{"compound": "4H-SiC", "space_group": "P63mc", "system": "Mg on Si's site next to a vacancy of C, 4H polytype, charge 0, Cs symmetry", "method": "RPBE at r2SCAN's lattice", "mean distance from Mg to 3 C neighbours (for the defect's Mg) [Å]": 2.092}